r2SCAN molecular dynamics predicts that the recoil ejection of NH3 from the surface of GaN(0001) with NH2 on three in four of the top Ga atoms and NH3 on the rest (one run with NH3 recoiling as a unit at an initial 2.521 eV along the outward normal, bound to the surface by 1 N–Ga bond, its N starting 0.55 Å below the uppermost atom, 1.05 nm² supercell at 0 K) (remark: may be off, as the trajectory didn't conserve energy well) has a kinetic energy of the NH3 along the normal (at 10.3 fs) of 1.81 eV, a kinetic energy of the NH3 along the normal (at 23.8 fs) of 1.01 eV, a kinetic energy of the NH3 along the normal (at 40.3 fs) of 0.63 eV, a kinetic energy of the NH3 along the normal (at 59.8 fs) of 0.47 eV, a kinetic energy of the NH3 along the normal (at 82.3 fs) of 0.37 eV and a kinetic energy of the NH3 along the normal (at 107.8 fs) of 0.31 eV.